Computed values

r2SCAN+rVV10 predicts that P-6m2 NbN(10-10) on R-3c IrF3(11-20) (remark: this method failed a lab check: work of separation) has a work of separation (WoS) of 2.04 J/m^2.
r2SCAN+rVV10 gives a rhombohedral TlErS2 (0001)/triclinic Nb2Se9 (010) stack a work of separation (WoS) of 0.33 J/m^2, a shortest interatomic distance across the interface of 3.16 Å and a potential step due to the interface dipole of -1.04 eV.
r2SCAN+rVV10 predicts that I4/mmm Ca4Bi2O(001) on P21/c HfO2(11-1) has a work of separation (WoS) of 0.73 J/m^2, a shortest interatomic distance across the interface of 2.22 Å and a potential step due to the interface dipole of 0.29 eV.
r2SCAN+rVV10 predicts that a cubic YB12 (110)/trigonal Te (10-10) stack (remark: this method failed a lab check: work of separation) has a work of separation (WoS) of 1.48 J/m^2.